Calculated properties

* tetragonal CuLaAg (P4/nmm, No. 129): r2SCAN phonon contribution to the basal-plane electrical resistivity at 300 K 43.42 uOhm cm, c-axis ρe-ph at 300 K 110.1 uOhm cm, e-ph coupling constant 0.820, electronic mean free path ℓ at 300 K 2.602 nm